First-principles data

DFT-PBEsol predicts that the (10-11) surface of trigonal Te (space group P3121) (11.6 Å film) has a WF of 5.2 eV. When Te (hexagonal, P3121) is measured, the work function is 4.95 eV.
DFT-r2SCAN predicts that the (11-20) surface of TiNbC (space group P3m1) (6.1 Å film) has a WF of 3.2 eV.
r²SCAN+rVV10 predicts that a two-dimensional crystal of monoclinic TaMoS$_4$ (tantalum molybdenum sulfide) (space group #6) (2 layers) has a WF of 6.1 eV.
DFT-PBE gives the (0 0 1) surface plane of orthorhombic intermetallic Ag$_2$Cd (space group #71) (13.5 Å film) a WF of 4.1 eV.
DFT-PBE gives the (11$\bar{2}$0) surface plane of trigonal B$_4$N$_2$PAs (space group #156) (4.4 Å film) a WF of 5.2 eV.
DFT-PBEsol predicts that the (1 1 0) surface plane of tetragonal intermetallic AgNiCuAl (space group #99) (8.2 Å film) has a WF of 4.6 eV.
DFT-PBE gives the (1 1 0) surface plane of orthorhombic intermetallic FeNi$_2$Zn (space group #47) (4.1 Å film) a WF of 4.3 eV.
MS2 gives the (10-10) surface of NiAs-type VP (space group P63/mmc) (13.6 Å film) a WF of 4.8 eV.